DFT results

| formula | space group | case | method | remark | result |
|---|---|---|---|---|---|
| layered perovskite RuSr$_{2}$O$_{4}$ | I4/mmm | phosphorus substitutional on oxygen (P$_{\mathrm{O}}$) (next to 1 Ru), 1-in-20 replacement | PBEsol | - | density of states N(E) averaged over approximately E$_{F}$ ± 0.4 eV 0.570 states/eV per atom |
| Mg2PdSn2 | I41/amd | - | r²SCAN | - | formation energy -0.4 eV per atom |
| Cu$_{4}$Co$_{3}$ | R$\bar{3}$m | nickel substitutional on copper (Ni$_{\mathrm{Cu}}$) (next to 6 Co and 6 Cu), with 25% nickel | r2SCAN+rVV10 | - | density of states N(E) averaged over approximately E$_{F}$ ± 0.4 eV 0.726 states/eV per atom; spin polarization near E$_{F}$ -61.95 %; net spin magnetization integrated over the cell 6.137 Bohr magnetons; largest atomic spin magnetic moment 1.948 Bohr magnetons |
| Pd$_{2}$Pt$_{4}$V | C2/m | (001) slab, thickness t = 12.2 Å | HSE06 | - | calculated bandgap 0.0 eV |
| Pd$_{2}$ScY | Fm$\bar{3}$m | - | HSE06 | - | density of states N(E) averaged over approximately E$_{F}$ ± 0.2 eV 0.512 states/eV per atom; Fermi velocity averaged over the Fermi surface 7.900 10⁵ m/s |
| PtMnSeS$_{3}$ | Pm | - | r²SCAN | not the ground state | net magnetic moment μ 0.5 μB/atom |
| Ru$_{10}$CrV | P1 | - | PBEsol | - | mean atomic volume 13 A^3/atom |
| Pd$_{5}$V$_{2}$ | C2/c | (110) slab, thickness t = 8.7 Å | r²SCAN | - | γ$_{surf}$ 1.7 J/m^2 |
| TiO$_{2}$-II | - | silver substitutional on titanium (Ag$_{\mathrm{Ti}}$), with 12.5% silver | TASK | - | net spin magnetization integrated over the cell 1 Bohr magnetons; largest atomic spin magnetic moment 0.326 Bohr magnetons |
| Mg$_{5}$SrTe$_{5}$Se | Cm | - | PET-OMAD-S+D3(BJ) (machine-learned potential) | - | formation energy -1.0 eV per atom |
| BaCaZn | P4/mmm | (110) surface, 5.5 Å film | PBEsol | - | work function Φ 2.6 eV |
| AlCrF$_{6}$ | P$\bar{3}$1c | neutral missing fluorine atom (V$_{\mathrm{F}}$), supercell of 48 atoms | DD-r2SCANH | - | calculated gap between the highest occupied and lowest unoccupied levels 5.517 eV; net spin magnetization integrated over the cell 19 Bohr magnetons; largest atomic spin magnetic moment 3.307 Bohr magnetons |
| Cs3HSe2O8 | C2/m | - | r²SCAN | - | formation energy -1.4 eV per atom |
| S2 Se1 Zn3 | No. 4 | Zn-site B (site 2 of 3), site fraction 1/12 | MACE-MPA-0 (machine-learned potential) | - | substitution energy 2.5 eV |
| MoTaHf$_{2}$Si$_{2}$ | Pmn2$_{1}$ | neutral missing hafnium atom (V$_{\mathrm{Hf}}$) (9-fold site), 24-atom simulation cell, with respect to the elemental phases | SCAN+rVV10 | doubtful: it includes the strain energy of another functional's geometry | E$_{f}$ 5.2 eV |
| Al$_{3}$V$_{5}$ | I4/mmm | (100) slab, thickness t = 7.3 Å | r²SCAN | - | γ$_{surf}$ 2.2 J/m^2 |